DFT-r2SCAN gives an interstitial nickel atom (Ni$_\text{i}$) in Al$_7$BN$_8$ in Cm, no. 8 (ordered phase of the alloy) a distance from the Ni atom to its nearest neighbour, N (charge +4) of 1.89 Å, a distance from the Ni atom to its nearest neighbour, N (charge +2) of 1.82 Å, a distance from the Ni atom to its nearest neighbour, B (charge +1) of 1.84 Å, a distance from the Ni atom to its nearest neighbour, B (charge 0) of 1.79 Å, a distance from the Ni atom to its nearest neighbour, B (charge -1) of 1.86 Å and a distance from the Ni atom to its nearest neighbour, B (charge -2) of 1.92 Å.